Calculated properties

formula, space group, system, functional, remark, result, measured
TiO2-II(100) surface, #60, 11.3 Å thick, r²SCAN, -, EA 5.2 eV, "TiO2 (phase not stated): electron affinity = 4.2 eV (approximate, solar cell photoanode)"
TlIn, Imma, "(110) surface, 8.4 Å film", GGA-PBE, doubtful, DOS within ~0.2 eV of E_F 0.610 states/eV per atom, -
orthorhombic CuInSnO4, #74, -, r²SCAN, -, cell volume per atom 13 A^3/atom, -
triclinic Mg3Zn4S6Se, #1, "neutral zinc-site vacancy (site 1 of 4), calculated in a cell of 28 atoms", GGA-PBEsol, "doubtful: the moment doesn't fit the electron count, so bands are partly filled on this k-mesh", total spin moment m_s of the cell 0.775 μB; maximum site-projected spin moment 0.170 μB, -
YNbO4, P2/c, "neutral Nb vacancy, 24-atom cell, from the pure elements", GGA-PBEsol, -, defect formation enthalpy ΔH_f 17.2 eV, -
Na3AgS2, Ibam, "neutral Ag-on-Na antisite (site 1 of 2), 24-atom cell, from the pure elements", r²SCAN, -, defect formation enthalpy ΔH_f 2.0 eV, -
fluorite CdF2(111) surface, -, 6.3 Å thick, HSE06@PBE, -, valence band maximum below the vacuum level 10.0 eV, "CdF2 (Fm-3m): ionisation energy = 11.7 eV (photoemission threshold, Ar-sputtered and annealed surface, UPS)"
HfGe2, Cmcm, "neutral Hf vacancy, 30-atom cell", GGA-PBEsol, -, DOS within ~0.4 eV of E_F 0.271 states/eV per atom, -
sinoite (Si2N2O), -, "gallium dopant on a silicon site, site fraction 1/12", WC, doubtful, total spin moment m_s of the cell 0.251 μB; maximum site-projected spin moment 0.041 μB, -
GeC3, P-4m2, -, GGA-PBE, -, cell volume per atom 9 A^3/atom, -
WC-type NbN, #187, -, GGA-PBE, -, DOS within ~0.2 eV of E_F 0.116 states/eV per atom, -
monoclinic YTaO4, #14, -, GGA-PBE, doubtful, hole effective mass m_h* harmonically averaged over directions 2.215 m_e, -